Simulation summary

r2SCAN+rVV10 run on amorphous Ta71Zr18Al6Si5 oxide (remark: a learned potential made the glass; this method failed its lab check; its conductivities tend to be low) finished: Allen-Feldman thermal conductivity at 100 K = 0.368 W/(m·K), Allen-Feldman thermal conductivity at 150 K = 0.496 W/(m·K), Allen-Feldman thermal conductivity at 200 K = 0.589 W/(m·K), Allen-Feldman thermal conductivity at 250 K = 0.657 W/(m·K), Allen-Feldman thermal conductivity at 400 K = 0.776 W/(m·K), Allen-Feldman thermal conductivity at 500 K = 0.816 W/(m·K)
r2SCAN+rVV10 run on non-crystalline ZnO-In2O3-ZrO2 (molar ratio 46.2:18.3:35.5) (remark: a learned potential made the glass; this method failed its lab check; its conductivities tend to be low) finished: Allen-Feldman thermal conductivity at 100 K = 0.473 W/(m·K), Allen-Feldman thermal conductivity at 150 K = 0.633 W/(m·K), Allen-Feldman thermal conductivity at 200 K = 0.742 W/(m·K), Allen-Feldman thermal conductivity at 250 K = 0.817 W/(m·K), Allen-Feldman thermal conductivity at 400 K = 0.931 W/(m·K), Allen-Feldman thermal conductivity at 500 K = 0.964 W/(m·K)
r2SCAN+rVV10 run on non-crystalline SiO2-HfO2-La2O3 (molar ratio 43.7:41.4:14.9) (remark: a learned potential made the glass; this method failed its lab check; its conductivities tend to be low) finished: Allen-Feldman thermal conductivity at 600 K = 0.715 W/(m·K)
r2SCAN+rVV10 run on amorphous Si56Al35Zr9 oxynitride with 34% N (remark: a learned potential made the glass; this method failed its lab check; its conductivities tend to be low) finished: Allen-Feldman thermal conductivity at 600 K = 1.34 W/(m·K)
r2SCAN+rVV10 run on amorphous Sb17Ge9Se74 (remark: a learned potential made the glass; this method failed its lab check; its conductivities tend to be low) finished: Allen-Feldman thermal conductivity at 600 K = 0.140 W/(m·K)
r2SCAN+rVV10 run on amorphous Si91Mg9 oxynitride with 60% N (remark: a learned potential made the glass; this method failed its lab check; its conductivities tend to be low) finished: Allen-Feldman thermal conductivity at 600 K = 1.50 W/(m·K)
r2SCAN+rVV10 run on non-crystalline Sb42Se35Te23 (remark: a learned potential made the glass; this method failed its lab check; its conductivities tend to be low) finished: Allen-Feldman thermal conductivity at 600 K = 0.173 W/(m·K)
r2SCAN+rVV10 run on amorphous Sn57Zn20Ga14Al9 oxide (remark: a learned potential made the glass; this method failed its lab check; its conductivities tend to be low) finished: Allen-Feldman thermal conductivity at 100 K = 0.428 W/(m·K), Allen-Feldman thermal conductivity at 150 K = 0.572 W/(m·K), Allen-Feldman thermal conductivity at 200 K = 0.671 W/(m·K), Allen-Feldman thermal conductivity at 250 K = 0.742 W/(m·K), Allen-Feldman thermal conductivity at 400 K = 0.853 W/(m·K), Allen-Feldman thermal conductivity at 500 K = 0.887 W/(m·K)
r2SCAN+rVV10 run on non-crystalline Si0.9N0.1 (mass density 2.528 g cm⁻³) (remark: a learned potential made the glass; this method failed its lab check; its conductivities tend to be low) finished: Allen-Feldman thermal conductivity at 600 K = 0.826 W/(m·K)
r2SCAN+rVV10 run on non-crystalline SiO2-SrO-Al2O3 (molar ratio 56.5:30.5:13) (remark: a learned potential made the glass; this method failed its lab check; its conductivities tend to be low) finished: Allen-Feldman thermal conductivity at 100 K = 0.398 W/(m·K), Allen-Feldman thermal conductivity at 150 K = 0.535 W/(m·K), Allen-Feldman thermal conductivity at 200 K = 0.629 W/(m·K), Allen-Feldman thermal conductivity at 250 K = 0.697 W/(m·K), Allen-Feldman thermal conductivity at 400 K = 0.817 W/(m·K), Allen-Feldman thermal conductivity at 500 K = 0.860 W/(m·K)
r2SCAN+rVV10 run on non-crystalline ZrO2-HfO2-Al2O3 (molar ratio 42.1:40.9:17) (remark: a learned potential made the glass; this method failed its lab check; its conductivities tend to be low) finished: Allen-Feldman thermal conductivity at 100 K = 0.410 W/(m·K), Allen-Feldman thermal conductivity at 150 K = 0.600 W/(m·K), Allen-Feldman thermal conductivity at 200 K = 0.746 W/(m·K), Allen-Feldman thermal conductivity at 250 K = 0.855 W/(m·K), Allen-Feldman thermal conductivity at 400 K = 1.03 W/(m·K), Allen-Feldman thermal conductivity at 500 K = 1.09 W/(m·K)
r2SCAN+rVV10 run on amorphous Sb19Si12Se41Te28 (remark: a learned potential made the glass; this method failed its lab check; its conductivities tend to be low) finished: Allen-Feldman thermal conductivity at 100 K = 0.120 W/(m·K), Allen-Feldman thermal conductivity at 150 K = 0.126 W/(m·K), Allen-Feldman thermal conductivity at 200 K = 0.128 W/(m·K), Allen-Feldman thermal conductivity at 250 K = 0.130 W/(m·K), Allen-Feldman thermal conductivity at 400 K = 0.131 W/(m·K), Allen-Feldman thermal conductivity at 500 K = 0.132 W/(m·K)
r2SCAN+rVV10 run on amorphous Si50Al29Hf21 oxide (remark: a learned potential made the glass; this method failed its lab check; its conductivities tend to be low) finished: Allen-Feldman thermal conductivity at 600 K = 0.916 W/(m·K)
r2SCAN+rVV10 run on non-crystalline Si0.1C0.55H0.35 (mass density 2.283 g cm⁻³) (remark: a learned potential made the glass; the glass is under strong stress; this method failed its lab check; its conductivities tend to be low) finished: Allen-Feldman thermal conductivity at 600 K = 1.40 W/(m·K)
r2SCAN+rVV10 run on amorphous Bi68Pb32 oxide (remark: a learned potential made the glass; the cells have voids; this method failed its lab check; its conductivities tend to be low) finished: Allen-Feldman thermal conductivity at 600 K = 0.414 W/(m·K)
r2SCAN+rVV10 run on amorphous Si46N28B15C11 at 2.865 g/cm³ (remark: a learned potential made the glass; this method failed its lab check; its conductivities tend to be low) finished: Allen-Feldman thermal conductivity at 100 K = 0.480 W/(m·K), Allen-Feldman thermal conductivity at 150 K = 0.748 W/(m·K), Allen-Feldman thermal conductivity at 200 K = 0.939 W/(m·K), Allen-Feldman thermal conductivity at 250 K = 1.07 W/(m·K), Allen-Feldman thermal conductivity at 400 K = 1.28 W/(m·K), Allen-Feldman thermal conductivity at 500 K = 1.34 W/(m·K)